According to r2SCAN, Ti2Ga on GaN(10-10) has an energy per unit interface area of -0.60 J m⁻².